Q: What does r²SCAN on r²SCAN+rVV10 geometries give for a C atom (bonded to 3 H and N; C-N 1.46 Å) of intact adsorbed SiH2(NMe2)2 on Ru(0001), with a quarter layer of O in hcp hollows (2×2) (coverage 0.99 per nm²) (remark: at best metastable, as a reacted form is lower; a bond of the surface opens)?
A: The initial-state Bader charge of C (no core hole) is 0.33 e, the Bader charge on core-ionised C, counting the hole's positive charge is -0.78 e and the number of electrons gained by the adsorbate on core-hole formation from Bader analysis, which overestimates the charge transfer is 0.48.

Task: estimate the HISS result for a V_Si defect in the near-interface region of SiO2-on-Si0.75Ge0.25(110) with Si0.75Ge0.25 pseudomorphically strained to Si (at a depth of 0.8 Å in the Si0.75Ge0.25 from interface 1, with 1 O + 3 Si as nearest neighbors) (remark: one site in one model; includes a wider rearrangement of the stack; not converged with the cell's size; a charge may be bound only by the small cell; the same calculation in HSE06 missed its lab check).
Answer: Hubbard U of the defect level, U_eff, with q = +1 as the middle charge state 0.46 eV